| Formula | Symmetry | Case | Theory | Remark | Energy relative to the P-4m2 order with 100% unlike pairs [meV/atom] |
|---|---|---|---|---|---|
| Ti$_2$Ru$_2$CoCuAl$_2$ | P$\bar{4}$m2, no. 115 | P$\bar{4}$m2-ordered, unlike-pair fraction 33% | r2SCAN meta-GGA | doubtful | -27.55 |